C18H10Cl2O2Se2 (space group P-1); r2SCAN0; calculated lowest direct bandgap: 2.686 eV